- gaseous Nb(NtBu)(NEt2), name: (tert-butylimido)(diethylamido)niobium: G0W0@ωB97X-D3(BJ)//ωB97X-D3(BJ) (remark: not checked against measurements; a ground state's spin is unsure) binding energy of occupied level 25 (counted from the highest, with levels of like energy grouped) 24.2 eV, binding energy of occupied level 26 (counted from the highest, with levels of like energy grouped) 26.0 eV, binding energy of occupied level 27 (counted from the highest, with levels of like energy grouped) 27.0 eV, binding energy of occupied level 28 (counted from the highest, with levels of like energy grouped) 38.6 eV
- H-passivated 4H-SiC(000-1), one H per surface C, after H→Br exchange of 6.1 atoms per nm², 0.98 nm² surface cell: r2SCAN+rVV10 (remark: on the hexagonally stacked one of this polytype's two terraces; this method missed its lab check on level shifts) shift of the vacuum level from the unmodified surface (against the potential deep in the slab) 1.68 eV
- CuInP2S6-type AgSbP2Se6 monolayer, relaxed from a polar start, dipole pointing down: DFT (PBEsol) (remark: not checked against measurements) valence band maximum relative to the vacuum above -5.305 eV, conduction band minimum relative to the vacuum above -4.046 eV
- cobalt metal (Co) [#225], pair of substitutional titanium (replacing cobalt) and interstitial nitrogen atoms, 1.93 Å pair in a 108-site cell, 4 host atoms common to both first shells, N–Co coordination number 5: r2SCAN meta-GGA change in the relaxation volume on pairing 0.4 Å³, largest displacement of a host atom 0.14 Å, Bader charge of Ti 1.41 e, shortest Ti-Co distance 2.49 Å, displacement of Ti off the lattice site 0.13 Å, Bader charge of N -1.32 e
- α-cristobalite SiO2(101) with 4.9 single silanols per nm², reaction O-SiH2Me* + O → O-SiH2(CH2)* + OH (hydrogen abstraction by a radical; following O-H* + SiH3Me → O-SiH2Me* + H2; the grafted Si is bonded to one O of the surface), 1.63 nm² cell: r2SCAN+rVV10 (remark: not checked against measurements) reaction energy (from the separated reactants to the separated products) -0.18 eV
- alpha-gallium(III) nitride, B–Li defect pair (B_{Ga}–Li_{Ga}), charge -2, C1 symmetry, local vibrational mode: the highest of 8 found about its light atoms, mainly a stretch of N-B: r2SCAN meta-GGA (remark: further local modes may be missing) share of the mode's kinetic energy (on the defect's B) 0.50, share of the mode's kinetic energy (on an N 1.55 Å from the defect's B) 0.33, share of the mode's kinetic energy (on an N 1.72 Å from the defect's B) 0.03, share of the mode's kinetic energy (on an N 1.69 Å from the defect's B) 0.03, share of the mode's kinetic energy (on an N 1.70 Å from the defect's B) 0.03, angle of the motion from the c axis (for the defect's B) 70 degrees
- gas-phase protolytic ligand exchange between MoF5 and CH3CH(CH3)OH forming Mo(CH3CH(CH3)O)F4 and HF: ωB97M-V//ωB97X-D3(BJ) Eckart tunneling factor at the highest transition state (100 °C) 1, Eckart tunneling factor at the highest transition state (200 °C) 1, Eckart tunneling factor at the highest transition state (300 °C) 1, Eckart tunneling factor at the highest transition state (400 °C) 1
- gaseous Co(acac)(C2H4)⁺, cation of: (acetylacetonato)(ethylene)cobalt: ωB97M-V//ωB97X-D3(BJ) ground-state spin multiplicity 4
- the reaction AlCl3* → AlCl2* + Cl* on Al/Co-terminated CoAl(110) precovered with 17.6 Co per nm², 0.91 nm² cell: harmonic transition-state theory on rev-vdW-DF2 (remark: this method missed its lab check on clean surfaces' barriers; no saddle was found on the path; may be too fast, as any rise to the separated fragments isn't counted; further bonds break past the saddle) log10 of the reaction probability per collision from the gas (300 °C) 0.0
- amorphous InGaZnO_x (In/Ga/Zn molar ratio 3/2/1), Ga atom (bonded to 4 O; 3.10 Å from the defect) at an O vacancy holding one H (charge -1; as H on metal; the missing O was bonded to 2 In and 1 Ga; nearest metals Ga at 1.7 Å, In at 1.8 Å, In at 2.2 Å, Ga at 3.1 Å and Ga at 3.4 Å): HSE06 on r2SCAN geometries (remark: such values missed their lab check; a learned potential made the glass; it may ionize in a larger cell; metals trap two of the electrons, and in HSE06 such forms are almost never as stable as charge +1) quadrupole coupling C_Q of ⁷¹Ga -19.7 MHz
- Al–Cl bond-breaking step Al[MeC(NMe)2]Cl2* → Al[MeC(NMe)2]Cl* + Cl* on RuAl(110) (mixed Al/Ru termination), Me-amd: N,N'-dimethylacetamidinate: optB88-vdW//rev-vdW-DF2 (remark: this method puts whole depositions too far uphill) reaction energy (each species adsorbed separately) -0.03 eV
- (111)-oriented CoSi2 with a bare surface ending in the atomic planes Si, Co, Si, Co atom (bonded to 4 C and Co, and to Si of the surface) of intact adsorbed Co2(CO)8, 0.91 nm⁻² coverage: RPBE ΔSCF on r2SCAN+rVV10 geometries (remark: not checked against measurements; at best metastable, as a reacted form is lower; less sure for a transition metal in a compound) core-level Co 2p3/2 binding-energy shift (relative to Co bonded to 5 C and Co in gaseous Co2(CO)8, after adding the adsorbate-free surface's work function) -1.72 eV
- bond scission in MoO2Br2* giving MoO2Br* + Br* on Si-terminated tetragonal MoSi2(112) after adsorption of an additional 16.9 Si atoms nm⁻², surface cell area 1.24 nm²: harmonic transition-state theory on rev-vdW-DF2 (remark: this method missed its lab check on clean surfaces' barriers; the layer has a lower arrangement that the search missed; the surface itself rearranges; counts from the reactant's rearranged layer; the top may be too high, as its layer is in a higher form than the reactant's; may be too fast, as any rise to the separated fragments isn't counted) log10 of the reaction probability per collision from the gas (300 °C) 0.0
- H interstitial in amorphous In-Si-Zn-O (In:Si:Zn = 3:1:2), in charge state -1, bonded as H–O(Zn)2(In) with O–Zn 2.06, 2.15 Å and O–In 2.30 Å, next O 1.83 Å from H: r2SCAN meta-GGA (remark: a learned potential made the glass; this method's wavenumbers just missed their lab check) harmonic O-H stretch wavenumber 3290 cm-1, O-H bond length 0.988 Å, Bader charge of H 0.61 e
- amorphous InGaZnO4 of low density (5.53 g/cm³), In atom (bonded to 5 O; to 4 O without the defect; 2.72 Å from the defect) at an O vacancy with one H 2.5 Å away (charge -1; as H on metal; the missing O was bonded to 4 In; the metals nearest to the vacant site are In at 1.9 Å, In at 2.0 Å, In at 2.5 Å, In at 2.7 Å and Ga at 3.6 Å): r2SCAN meta-GGA (remark: not checked against measurements; a learned potential made the glass; metals trap two of the electrons, and in HSE06 such forms are almost never as stable as charge +1; includes a lasting rearrangement of the glass; without the cell's charged background, about 0.2 eV higher per unit of positive charge; with the core hole its sign may differ) initial-state In 1s binding-energy shift (relative to its element's mean in the defect-free film) -0.61 eV, initial-state In 1s binding-energy shift (relative to the same atom without the defect) -0.35 eV
- Cl-passivated Ge(111), one Cl per top Ge, with 21.7 nm⁻² O added by adsorption, 1.25 nm² surface cell: r2SCAN+rVV10 (remark: a rebuilt layer, which a real surface needn't reach; from a provisional projection) mean O-Ge ICOHP (added O bonded to 2 Ge, with at least one of those over 0.6 Å above it) -7.78 eV, mean O-Ge bond order ICOBI (added O bonded to 2 Ge, with at least one of those over 0.6 Å above it) 0.77
- H-terminated Si0.5Ge0.5(100)-(2×1) (one H per dimer atom), band of the rock of CH3 bonded to C (mixed with the rock of CH2 bonded to C and N; one mode per cell) at the reacting site after the step Si-H* + Hf(NEtMe)4 → Si-Hf(NEtMe)3* + HNEtMe, cell area 1.2 nm²: r2SCAN+rVV10 (remark: one random arrangement of the alloy; the product may have lower forms) harmonic wavenumber 794 cm-1, harmonic wavenumber with D in place of H 587 cm-1
- hafnium dioxide (HfO2) [#29], Si–Si defect pair (Si_{Hf}–Si_{Hf}), charge +1, spin 1/2, about C1 symmetry, nucleus: O with 1 Si at 1.76 Å and 2 Hf at 2.17 to 2.29 Å, 2.23 Å from the atom with the most spin: HSE06 hybrid DFT (remark: a lower, rearranged state exists; the electron may be partly the host's own) isotropic ¹⁷O hyperfine coupling a -42.6 MHz, axial ¹⁷O hyperfine coupling b (A∥ = a + 2b) -37.6 MHz, quadrupole coupling eQVzz/h of ¹⁷O -3.03 MHz, field-gradient asymmetry η 0.24, net spin on the atom (in its Voronoi cell) 0.217 electrons, net s spin on the atom (in its PAW sphere) 0.007 electrons
- aqueous [Fe(C4H5NO4)(H2O)3]⁺, distorted octahedral, sextet, ligand bound by 1 amine N and 2 carboxyl O; ligand, in any protonation state: iminodiacetate: B3LYP-D4/C-PCM with no outer waters highest harmonic wavenumber 3811 cm-1
- bixbyite-type Y2O3(111) prehydroxylated with 3.1 OH/nm² in bridge sites, after uptake of 1.0 HCl/nm², reaction HCl(g) → HCl(surface, split or whole), 1.94 nm² surface cell: RPBE//r2SCAN+rVV10 (remark: not checked against measurements; a rebuilt layer, which a real surface needn't reach) mean reaction energy (from zero up to this coverage) -1.87 eV, mean reaction energy (from 0.5 per nm² up to this coverage) -1.56 eV
- a-In-Ga-O (cation ratio In:Ga = 1:2), O atom (neighbours Ga at 1.88 Å (which has 3 O), Ga at 1.88 Å (4 O), Ga at 1.92 Å (4 O); 2.52 Å from the defect) at an O vacancy holding one H (charge -1; as H on metal; the missing O was bonded to 3 Ga; nearest metals Ga at 1.6 Å, Ga at 2.1 Å, Ga at 2.9 Å, In at 3.1 Å and In at 3.4 Å): HSE06 on r2SCAN geometries (remark: such values missed their lab check; a learned potential made the glass; metals trap two of the electrons, and in HSE06 such forms are almost never as stable as charge +1; includes a lasting rearrangement of the glass) quadrupole coupling C_Q of ¹⁷O 6.01 MHz, field-gradient asymmetry η 0.11
- bare (110) surface of rutile GeO2, etch step *OH + *OH → *O + H2O(g) (H2O forming from OH and a neighbouring OH; once the site has reacted with 2 HF), 1.07 nm² surface cell: r2SCAN+rVV10 (remark: not checked against measurements; a better way to the gas may need less; sensitive to the slab's thickness) desorption energy of the gaseous product 2.05 eV
- Si2CN4 [Aea2], La on C's site: DD-RSH-CAM (remark: less sure for a partly filled d or f shell; the carriers may be the host's own; a charge may not be stable; this method missed its lab check) transition level above valence band (-1/-2) 5.56 eV, transition level below conduction band (-1/-2) 1.90 eV
- amorphous In-Ga-Zn oxide (In:Ga:Zn = 2:1:1), Zn atom (bonded to 4 O; 3.29 Å from the defect) at an O vacancy with one H 2.3 Å away (charge -1; as H on metal; the missing O was bonded to 1 In and 2 Ga; the metals nearest to the vacant site are Ga at 1.7 Å, In at 1.7 Å, Ga at 2.2 Å, Zn at 3.2 Å and In at 3.2 Å): r2SCAN meta-GGA (remark: such values missed their lab check; a learned potential made the glass; it may ionize in a larger cell; metals trap two of the electrons, and in HSE06 such forms are almost never as stable as charge +1) quadrupole coupling C_Q of ⁶⁷Zn -22.7 MHz, field-gradient asymmetry η 0.44
- orthorhombic Hf0.5Zr0.5O2 between TiN(111) electrodes, Zr atom (bonded to 4 O at 2.20 to 2.29 Å and 1 N at 2.27 Å; bonded to the added N; 2.4 Å into the orthorhombic Hf0.5Zr0.5O2 from the electrode's outer plane that the polarization points towards) at interstitial N (1.4 Å outside the electrode's outer plane that the polarization points towards) in a stack: PBEsol ΔSCF on r2SCAN geometries (remark: atoms' shifts narrowly missed their lab check; one small model of the interface; the stack's own moments are left out; without the defect, a final state screened by an electron from the metal, up to 1 eV under the poorly screened one; a final state screened by an electron from the metal, up to 1 eV under the poorly screened one) core-level Zr 3d binding-energy shift (relative to the same atom without the defect) 0.33 eV, initial-state part of the Zr 3d shift (relative to the same atom without the defect) 0.23 eV, final-state (screening) part of the Zr 3d shift (relative to the same atom without the defect) 0.10 eV
- aqueous cleavage of the Si-H bond of Si(CH3)3-H (a cluster model of hydrogen-rich SiC or SiCO) by HF, direct reaction in 1 M etchant without forming an adduct, 3 extra explicit solvent waters: r2SCAN-D4/SMD//B3LYP-D4 (remark: this method missed its lab check) Gibbs energy barrier at 25 °C (largest rise from the reactants or any minimum reached first) 116.8 kJ/mol, log10 of the Eyring rate per bond in s⁻¹ (25 °C, 1 mol/L of etchant) -7.7
- rutile stannic oxide [#136], Os replacing Sn, charge +1, spin 3/2, about D2h symmetry, nucleus: Sn with 6 O at 2.05 to 2.12 Å, 3.72 Å from the atom with the most spin, mean of 4 alike: r2SCAN on HSE06 geometries net spin on the atom (in its Voronoi cell) 0.003 electrons
- extra O atom at an interstitial site near the amorphous HfO2/amorphous InGaZn4O7 interface, 1.0 Å from interface 2 in a-InGaZn4O7, bonded to 2 O for q = +2 and to 2 Hf + 1 Zn for q = -2: HSE06 hybrid DFT (remark: one site in one model) net spin moment (charge state +2) 0.00 μB, length of the O atom's shortest bond, to O (charge state +2) 1.409 Å, intrinsic atomic orbital (IAO) charge of the O atom (charge state +2) -0.08 e
- polar orthorhombic (Pca21) ZrO2 with Ba on 6.25% of the cation sites and Nb on 12.5% of the cation sites, stress-free, one quasi-random Zr26Nb4Ba2O64 cell, uniform polarization reversal with oxygen crossing the cation planes, through Pbcm: HSE06 on r2SCAN+rVV10 geometries calculated band gap (at the transition state) 4.3 eV
- ordered Hf0.5Zr0.5O2 [#7], Ti–Y defect pair (Ti_{Hf}–Y_{Zr}), polar orthorhombic phase, Hf and Zr in alternate (001) planes, charge -1, atom: Y with 8 O at 2.18 to 3.04 Å, part of the defect: HSE06 ΔSCF on r2SCAN geometries (remark: such values missed their lab check, which had only other elements) core-level Y 3d binding-energy shift (relative to Y on Hf's site at charge -1) 0.15 eV
- initially bare Mo(100), then modified (added F: 2.5 per nm²), recoil ejection of Mo from the surface, kick along the outward normal to the Mo atom, which has 9 Mo-Mo and 1 Mo-F bonds to the surface and lies 1.70 Å below the highest atom, 0.79 nm² cell at 0 K: r2SCAN+rVV10 on r2SCAN geometries (remark: the same calculation in r2SCAN missed its lab check on differences between elements' cohesive energies) frozen-atom removal energy (to take neutral Mo far away with every atom frozen) 7.55 eV
- Al2O3 on As-terminated In0.5Ga0.5As(001), As atom (bonded to 1 Ga at 2.48 Å, 1 In at 2.69 Å and 1 Al at 2.73 Å; 2.3 Å from the defect's centre; 0.8 Å into the In0.5Ga0.5As from the interface) at an As dangling bond (backed by one Al, one Ga and one In) with added OH (charge -1; spin moment 1 μB; 0.1 Å into the In0.5Ga0.5As from the interface) in a stack: r2SCAN ΔSCF on HSE06 geometries (remark: atoms' shifts narrowly missed their lab check; one small model of the interface; the alloy is an ordered stand-in; the mean of any spin-split line; the passivant doesn't stay bonded at the defect; the defect has rebonded away from its first site) core-level As 3d binding-energy shift (relative to the mean line inside the In0.5Ga0.5As without the defect) -0.37 eV